formula & symmetry & case & functional & remark & ΔH_f [eV per atom] & measured \\
\hline
Cr₃Ta₅ & P4/mmm & - & HSE06 hybrid DFT & - & 0.3 & - \\
BiLa₄Mg₄As₃O₂ & Amm2 & - & HSE06 hybrid DFT & - & -1.6 & - \\
Zr2TiSi2 & P4/mbm & - & PET-OMAD-S (machine-learned potential) & - & -0.9 & - \\
Nb₂Zr₂Ge₃ & C2/m & - & r2SCAN meta-GGA & - & -0.5 & - \\
ZnP₂ & R3m & - & rev-vdW-DF2 & - & 0.1 & ZnP2 (phase not stated): formation enthalpy = -101.7 kJ/mol (298 K) \\
InAg₇ & Pmmm & - & DFT-LDA & doubtful: it includes the strain energy of another functional's geometry & 0.0 & - \\
Fe2CoPt & P-6m2 & - & MACE-MPA-0 (machine-learned potential) & - & 0.0 & - \\
Co2Pt2Fe & Imm2 & - & DFT (PBEsol) & - & -0.1 & - \\
PdTa₇ & Pm3̄ & - & SevenNet-0 (machine-learned potential) & - & -0.1 & - \\
Ga₂CdSiAs₄ & I4̄2m & - & r2SCAN-L & - & -0.3 & - \\
Ga₂Co₂Ir₂TiHf & P4̄m2 & - & DFT (PBEsol) & - & -0.7 & - \\
Co3NiCu2 & Amm2 & - & HSE06 hybrid DFT & doubtful: it includes the strain energy of another functional's geometry & 0.0 & - \\
IrRb₂Br₅ & P4/mmm & - & DFT-LDA & - & -1.4 & - \\
HfYNO₂ & I2₁2₁2₁ & - & AM05 & doubtful: it includes the strain energy of another functional's geometry & -2.8 & - \\
CrW₄NbTiTa & R3̄m & R-3m order with 100% unlike pairs & OFR2 & doubtful: it includes the strain energy of another functional's geometry & 0.0 & - \\
IrRhNi2Al4 & R-3m & - & rSCAN & doubtful: it includes the strain energy of another functional's geometry & -0.9 & - \\
InCuPdZr & P4̄3m & - & DFT (PBEsol) & - & -0.5 & - \\
Y₃Ba₇O₂ & Cmmm & - & r2SCAN meta-GGA & doubtful: it includes the strain energy of another functional's geometry & -0.6 & - \\
RuW₆Ta & P4/mmm & - & rSCAN & - & 0.0 & - \\
Ag₃Ti₂ & P4/nmm & - & SCAN+rVV10 & doubtful: it includes the strain energy of another functional's geometry & 0.0 & - \\
AlIn₅As₄Sb₂ & Pmm2 & - & LAK & doubtful: it includes the strain energy of another functional's geometry & -0.4 & - \\
ZnCu₂SiSe₂Te₂ & C2 & - & r2SCAN meta-GGA & - & -0.3 & - \\
Al₄InNSb₄ & R3m & - & DFT (PBEsol) & - & 0.0 & - \\
VCu₂NaSe₄ & P4̄2m & - & MACE-MPA-0 (machine-learned potential) & - & -0.6 & - \\
Ga₂InSb₃As₆ & P3m1 & - & HSE06 hybrid DFT & doubtful: it includes the strain energy of another functional's geometry & -0.1 & - \\
Cs2AuIrCl6 & Fm-3m & - & SevenNet-l3i5 (machine-learned potential) & - & -1.0 & - \\
AgPt₂Mg₆ & P3̄m1 & - & MACE-MPA-0 (machine-learned potential) & - & -0.5 & - \\
CaHfCl6 & R-3 & - & DFT (PBEsol) & - & -2.1 & - \\
W5Ir & Cmmm & - & SevenNet-l3i5 (machine-learned potential) & - & 0.0 & - \\
Ti₃GeO & Pm3̄m & - & RPA@PBEsol & doubtful: it includes the strain energy of another functional's geometry & -1.2 & - \\
TiCaH₆ & R3̄ & - & DFT (PBEsol) & - & 0.0 & - \\
SrGeTe2 & P4/mmm & - & PET-OMAD-S (machine-learned potential) & - & -0.8 & - \\